## amorphous In-Ga-Zn oxide (In:Ga:Zn = 5:1:3), O atom (of a hydroxyl; neighbours Zn at 2.04 Å (which has 4 O), Zn at 2.04 Å (4 O), In at 2.26 Å (6 O); H at 0.978 Å; 0.98 Å from the defect) at interstitial H (charge -1; as a hydroxyl; nearest metals Zn at 2.6 Å, In at 2.6 Å, Ga at 2.6 Å, Zn at 2.6 Å and Ga at 2.7 Å)
r²SCAN ΔSCF results
remark: a learned potential made the glass; it may ionize in a larger cell; metals trap two of the electrons, and in HSE06 such forms are almost never as stable as charge +1; includes a lasting rearrangement of the glass; without the cell's charged background, about 0.2 eV higher per unit of positive charge
ΔE_B(O 1s) with respect to the pristine-film O average: 1.08 eV